Computed values

formula; space group; theory; V/N [Å³ per atom]
Ba2NbZrO6; P4/mmm; PBEsol; 14